DFT results

crystal	space group	method	result
Ca5SrS6	C2/m, monoclinic	DFT (r2SCAN)	elastic constant (C11) 112 GPa; elastic constant (C12) 30.0 GPa; elastic constant (C13) 36.7 GPa; elastic constant (C22) 112 GPa; elastic constant (C23) 36.6 GPa; elastic constant (C33) 105 GPa
CaAg2F4	Cmmm	DFT (r2SCAN)	elastic constant (C44) 14.6 GPa; elastic constant (C55) 10.0 GPa; elastic constant (C66) 8.9 GPa
Ca2GeSiN4	I-4	DFT (r2SCAN)	elastic constant (C16) 0.0 GPa
Sr6Ir5O15	R32	DFT (r2SCAN)	elastic constant (C11) 147 GPa; elastic constant (C12) 59.7 GPa; elastic constant (C13) 76.9 GPa; elastic constant (C33) 282 GPa; elastic constant (C44) 28.8 GPa; elastic constant (C14) -4.0 GPa